Computed values

According to r2SCAN meta-GGA, a (11-20)-oriented slab of BaLa3 (about 11 Å thick, with Sr for the outermost Ba) has a workfunction of 2.74 eV.
At the r2SCAN meta-GGA level, the (001) surface of Ir6NiGa5 (Immm) (19.1 Å film) (remark: doubtful) shows a surface energy per unit area of 1.47 J m⁻².
At the revTPSS level, Rb3BiS4 (#217) shows a reciprocal of the direction-averaged inverse hole effective mass of 2.224 m0.
At the r2SCAN meta-GGA level, a (010)-oriented Pd3NiZn2 surface (#65) (12.7 Å film) (remark: doubtful) shows a workfunction of 4.63 eV.
At the rev-vdW-DF2 level, In2Te2S3 (#12) (remark: doubtful: the gap is so narrow that the bands may be inverted) shows an electron band mass of 0.12 m0.
At the DFT (PBEsol) level, neutral manganese on the nickel site (Mn_{Ni}) in Mn5FeNi4 (#83) (30-atom cell) (remark: doubtful) shows a N(E) within ~0.4 eV of E_F of 0.991 states/eV per atom, a spin polarization near the Fermi level of -5.09 %, a total magnetic moment per cell of 58.4 μB and a highest spin moment of any atom of 3.416 μB.
According to rev-vdW-DF2, a neutral selenium vacancy (V_{Se}) (site 1 of 4) in TaNb2MoSe8 (#25) (24-atom cell, from the pure elements) has an E_form of 2.40 eV.
According to HSE12, a two-dimensional crystal of Sn3Ge2Se10 (#12) (2 layers) has a calculated band-gap energy of 1.10 eV.
According to DFT (PBEsol), Au substituting for Rh in Rh4GaAl3 (P4/mmm) (1 in 16) has a ΔE_sub of 2.15 eV.
At the DFT-LDA level, hafnium at the lutetium position (Hf_{Lu}) in M-type LuTaO4 (#15) (1 in 4) (remark: doubtful: it includes the strain energy of another functional's geometry) shows a ΔE_sub of 1.60 eV.
At the rev-vdW-DF2 level, the (100) surface of CaMgIn (P4/nmm) (8.9 Å film) shows a workfunction of 3.33 eV.
According to TASK, Se5S3 (#1) has an electron band mass of 0.38 m0.
According to HISS, MoCu5 (#155) (remark: doubtful) has an average volume per atom of 13.1 Å3/atom.
According to r2SCAN meta-GGA, Co2PdNi5 (#160) has a N(E) within ~0.2 eV of E_F of 1.097 states/eV per atom, a spin polarization near the Fermi level of -73.90 % and a highest spin moment of any atom of 1.976 μB.
According to r2SCAN meta-GGA, In4Al2P3Sb2As (#146) has a ΔE_f of -0.31 eV/atom.
According to vdW-DF-C09, a (0001)-oriented TiZn3 surface (#194) (10.7 Å film) has a calculated band-gap energy of 0.00 eV.
At the MACE-MPA-0 (machine-learned potential) level, arsenic at the nitrogen position (As_{N}) (next to 3 Hf and 3 Sc) in Sc5Hf3N8 (#166) (1 in 16) shows a ΔE_sub of 5.22 eV.
According to PET-OMat-S (machine-learned potential), CoAgAl2 (P-3m1) has an incompressibility of 103 GPa.
At the r2SCAN meta-GGA level, Sr substituting for K in KReO4 (C2/c) (1 in 4) shows a lattice parameter a of 7.933 angstrom, a b of 12.32 angstrom, a cell length c of 5.604 angstrom, a ⟨d⟩ from the doped site to its 8 NNs of 2.644 angstrom and a volumetric strain based on volume per atom of -4.662 %.
At the MACE-MPA-0 (machine-learned potential) level, a (11-20)-oriented SrCoSeO6 surface (#149) (9.7 Å film) shows a surface energy per unit area of 0.70 J m⁻².
At the DFT (PBEsol) level, SnGe5SeTe5 (#1) shows a lattice parameter a of 4.172 angstrom, a b of 7.231 angstrom and a cell length c of 11.32 angstrom.
At the r2SCAN meta-GGA level, L12 Ni3Si shows a N(E) within ~0.2 eV of E_F of 0.546 states/eV per atom and a Fermi-surface average of v_F of 1.582 10⁵ m/s.
At the r²SCAN+D3(BJ)+SOC level, a neutral titanium vacancy (V_{Ti}) in TiMo5Pt2 (#115) (32-atom cell) shows a N(E) within ~0.4 eV of E_F of 0.931 states/eV per atom.
At the DFT-LDA level, the (001) surface of K2Pd3Te4 (Fmmm) (20.2 Å film) shows a VBM depth below vacuum of 3.76 eV.